formula & space group & case & theory & result & experiment \\
\hline
CuPtAsS$_{2}$ & Cmc2$_{1}$, orthorhombic & - & DFT-r2SCAN & ρ$_{calc}$ 7.55 g/cm³; cohesion energy 4.15 eV/atom; electronic DOS g(E$_{F}$) 0.036 per eV per atom & CuPtAsS2 (daomanite, Ama2): density 7.57 g/cm³ \\
Zr2CuAl5 & P4/mmm & - & DFT-r2SCAN & ρ$_{calc}$ 4.76 g/cm³; energy relative to competing phases 22 meV/atom; cohesion energy 4.66 eV/atom; electronic DOS g(E$_{F}$) 0.26 per eV per atom & - \\
Mg-Ag-Au compound MgAg$_{3}$Au$_{2}$ & R32, rhombohedral & - & DFT-r2SCAN & ρ$_{calc}$ 11.82 g/cm³; energy relative to competing phases 34 meV/atom; cohesion energy 3.07 eV/atom; electronic DOS g(E$_{F}$) 0.27 per eV per atom & - \\
Mn-Ir compound MnIr$_{2}$ & Cmmm, orthorhombic & spin polarization neglected & DFT-r2SCAN & ρ$_{calc}$ 18.64 g/cm³; cohesion energy 5.76 eV/atom; electronic DOS g(E$_{F}$) 1.044 per eV per atom & - \\
Hf-Sn compound Hf$_{5}$Sn$_{2}$ & P$\bar{3}$m1, trigonal & - & DFT-r2SCAN & ρ$_{calc}$ 12.46 g/cm³; energy relative to competing phases 76 meV/atom; cohesion energy 5.73 eV/atom; electronic DOS g(E$_{F}$) 0.60 per eV per atom & - \\
Ca-Cd-Ga compound CaCdGa & C2/m, monoclinic & - & r2SCAN+rVV10 & ρ$_{calc}$ 5.34 g/cm³; energy relative to competing phases 9 meV/atom; cohesion energy 2.67 eV/atom; electronic DOS g(E$_{F}$) 0.35 per eV per atom & - \\
S$_{8}$O & Pca2$_{1}$, orthorhombic & - & r2SCAN+rVV10 & ρ$_{calc}$ 2.17 g/cm³; energy relative to competing phases 48 meV/atom; cohesion energy 3.18 eV/atom & density 2.13 g/cm³ \\
LaFeSi2 & Cmcm & - & DFT-r2SCAN & ρ$_{calc}$ 5.60 g/cm³; energy relative to competing phases 3 meV/atom; cohesion energy 5.06 eV/atom; electronic DOS g(E$_{F}$) 0.39 per eV per atom & - \\
barium copper oxide BaCuO$_{2}$ & Cmcm, orthorhombic & - & DFT-r2SCAN & ρ$_{calc}$ 5.87 g/cm³; energy relative to competing phases -26 meV/atom; cohesion energy 4.77 eV/atom & - \\
CaHf(BO$_{3}$)$_{2}$ & R$\bar{3}$, rhombohedral & - & DFT-r2SCAN & ρ$_{calc}$ 4.97 g/cm³; energy relative to competing phases -2 meV/atom; cohesion energy 6.98 eV/atom & - \\
ordered Bi$_{2}$Te$_{2.5}$S$_{0.5}$ & Cm, monoclinic & - & r2SCAN+rVV10 & ρ$_{calc}$ 7.41 g/cm³; energy relative to competing phases 30 meV/atom; cohesion energy 2.83 eV/atom & - \\
Na4ZrSe4 & P42/nmc & - & r2SCAN+rVV10 & ρ$_{calc}$ 3.41 g/cm³; energy relative to competing phases 88 meV/atom; cohesion energy 3.73 eV/atom & - \\
ordered SiTe$_{0.25}$S$_{0.75}$ & Pmn2$_{1}$, orthorhombic & - & r2SCAN+rVV10 & ρ$_{calc}$ 3.24 g/cm³; energy relative to competing phases 584 meV/atom; cohesion energy 3.73 eV/atom & - \\
neodymium manganese silicide NdMn$_{4}$Si$_{2}$ & P4$_{2}$/mnm, tetragonal & - & DFT-r2SCAN & ρ$_{calc}$ 5.92 g/cm³; energy relative to competing phases -16 meV/atom; electronic DOS g(E$_{F}$) 0.44 per eV per atom & - \\
titanium rhenium silicide TiReSi & P$\bar{6}$2m, hexagonal & - & DFT-r2SCAN & ρ$_{calc}$ 10.18 g/cm³; energy relative to competing phases -221 meV/atom; cohesion energy 6.37 eV/atom; electronic DOS g(E$_{F}$) 0.21 per eV per atom & - \\
Lu$_{2}$GeO$_{5}$ & C2/c, monoclinic & - & DFT-r2SCAN & ρ$_{calc}$ 7.73 g/cm³; energy relative to competing phases 19 meV/atom; cohesion energy 6.48 eV/atom & - \\
molybdenum aluminum carbide Mo$_{3}$Al$_{2}$C & P4$_{1}$32, cubic & - & DFT-r2SCAN & ρ$_{calc}$ 7.31 g/cm³; energy relative to competing phases 60 meV/atom; cohesion energy 5.48 eV/atom; electronic DOS g(E$_{F}$) 0.61 per eV per atom & - \\
Ca$_{8}$La$_{8}$Co$_{7}$InNb$_{8}$O$_{48}$ & P1, triclinic & - & r2SCAN+U & ρ$_{calc}$ 5.75 g/cm³; energy relative to competing phases 17 meV/atom & - \\
orthorhombic SrHfO$_{3}$ & Pnma, orthorhombic & spin polarization neglected & r2SCAN+rVV10 & ρ$_{calc}$ 7.71 g/cm³; cohesion energy 7.16 eV/atom & SrHfO3 (orthorhombic perovskite, Pnma): density 7.6 g/cm³ \\
TaNb2Te6 & C2/m & - & r2SCAN+rVV10 & ρ$_{calc}$ 7.85 g/cm³; energy relative to competing phases 10 meV/atom; cohesion energy 4.60 eV/atom; electronic DOS g(E$_{F}$) 0.35 per eV per atom & - \\
GaVF6 & R-3 & - & r2SCAN+rVV10 & ρ$_{calc}$ 4.22 g/cm³; energy relative to competing phases 5 meV/atom; cohesion energy 4.78 eV/atom & - \\
Rb-Y-Pt compound RbY$_{3}$Pt$_{8}$ & R3m, rhombohedral & - & DFT-r2SCAN & ρ$_{calc}$ 13.87 g/cm³; energy relative to competing phases 105 meV/atom; cohesion energy 5.78 eV/atom; electronic DOS g(E$_{F}$) 0.70 per eV per atom & - \\
ZnSc2O4 & Fd-3m & - & r2SCAN+rVV10 & ρ$_{calc}$ 4.42 g/cm³; energy relative to competing phases 41 meV/atom; cohesion energy 6.30 eV/atom & - \\
Cu2GeSeS2 & Imm2 & - & DFT-r2SCAN & ρ$_{calc}$ 4.91 g/cm³; energy relative to competing phases 2 meV/atom; cohesion energy 3.73 eV/atom & - \\